First-principles data

Formula	System	Functional	Remark	Piezoelectric constant d33,f of a clamped film (along its normal) [pm/V]
polar orthorhombic (Pca21) Hf0.5Zr0.5O2	(101) film at -3% biaxial strain, one quasi-random Hf16Zr16O64 cell, single domain, axis 1 the long one and 3 along the polarization as counted from fluorite	r2SCAN+rVV10	not checked against measurements	-6.91
polar o-ZrO2 with 6.25% of the cations replaced by Ge	(001)-oriented film, ε = -3% (biaxial), one Zr30Ge2O64 special quasirandom structure, monodomain, x1 along the long cell axis, x3 along P referenced to fluorite	DFT (LDA)	not checked against measurements	-2.75
Al-substituted polar orthorhombic ZrO2 with Al on 6.25% of cation sites and 1.56% of the O sites vacant to compensate it	(001)-oriented film, ε = +1% (biaxial), one Zr30Al2O63 special quasirandom structure, monodomain, x1 along the long cell axis, x3 along P referenced to fluorite	DFT (r2SCAN)	not checked against measurements; the polar phase is strongly distorted	-3.38
polar orthorhombic (Pca21) ZrO2	(111) film at -2% biaxial strain, single domain, axis 1 the long one and 3 along the polarization as counted from fluorite	DFT (r2SCAN)	not checked against measurements	-3.79
polar o-ZrO2 with 6.25% of the cations replaced by Ce	(001)-oriented film, ε = -3% (biaxial), one Zr30Ce2O64 special quasirandom structure, monodomain, x1 along the long cell axis, x3 along P referenced to fluorite	r2SCAN+rVV10	not checked against measurements; functionals disagree widely	-1.81
polar orthorhombic (Pca21) Hf0.5Zr0.5O2 with N on 3.12% of the anion sites and compensating vacancies on 1.56% of the O sites	(001) film at 0% biaxial strain, one quasi-random Hf16Zr16O61N2 cell, single domain, axis 1 the long one and 3 along the polarization as counted from fluorite	r2SCAN+rVV10	not checked against measurements	-2.88
polar orthorhombic (Pca21) Hf0.5Zr0.5O2 with Ba on 3.12% of the cation sites and compensating vacancies on 1.56% of the O sites	(001) film at +2% biaxial strain, one quasi-random Zr16Hf15BaO63 cell, single domain, axis 1 the long one and 3 along the polarization as counted from fluorite	DFT (LDA)	not checked against measurements	-6.45
wurtzite Al0.75Sc0.25N with La on 8.33% of the cation sites	(0001) film at 0% biaxial strain, one quasi-random Al32Sc12La4N48 cell, single domain	DFT (LDA)	the same calculation in r2SCAN+rVV10 missed its lab check	11.50